Simulation summary

Formula; Theory; Perpendicular height of rhodium measured from the outermost atoms of the clean surface [angstrom]; off-centre displacement of the rhodium atom [angstrom]; Shortest Rh–Cu distance [angstrom]; Bader net atomic charge Q(Rh) [e]; Maximum atomic displacement d_max in the host [angstrom]
Rh-doped Cu(110) (one substitutional dopant, site 3.7 Å below the surface); rev-vdW-DF2; -3.73; 0.01; 2.57; -0.37; 0.04